Simulation summary

DFT-PBE predicts that tetragonal MnCu₂P [I4₁/amd] has a heat of formation of -0.2 eV atom⁻¹.
DFT (LDA) gives L11 NiCu [R-3m] (-1.2% biaxial strain in the (0001) plane) (remark: doubtful) a net spin moment of 0.0 μ_B/atom.